Calculated properties

rhombohedral K2YGaCl6 (potassium yttrium gallium chloride) [R3] was studied in r²SCAN+rVV10, where its average Bader volume per K atom equals 22.1 Å³, its average Bader volume per Y atom equals 13.9 Å³, its average Bader volume per Ga atom equals 23.2 Å³ and its average Bader volume per Cl atom equals 35.9 Å³. tetragonal Pt5AuP (platinum gold phosphide) [P4/mmm] was studied in r2SCAN, where its theoretical VBM–CBM gap equals 0.00 eV. Experiment gives NH4F (solid, P63mc) a formation enthalpy of -467 kJ/mol (298 K). cubic NH4F [P-43m] was studied in r²SCAN+rVV10, where its formation energy per atom equals -0.96 eV per atom. orthorhombic C12H12N4NiO4 [Fddd] was studied in r²SCAN+rVV10, where its average Bader volume per Ni atom equals 9.1 Å³, its average Bader volume per C atom equals 9.3 Å³, its average Bader volume per O atom equals 15.4 Å³, its average Bader volume per N atom equals 15.7 Å³ and its average Bader volume per H atom equals 5.3 Å³.